clean copper (111) surface, SiH2I2 adsorbed on a full inhibitor layer of aniline (bound by aniline → C6H6N* + ½ H2; 5.4 per nm²), lateral cell area 1.48 nm², under 10 Pa of gas by transition-state theory on rev-vdW-DF2//r²SCAN+rVV10 (remark: not checked against measurements; with estimated vibrations) → log₁₀ of the equilibrium fractional surface coverage of the undissociated molecule at 400 °C, reactions excluded -11.6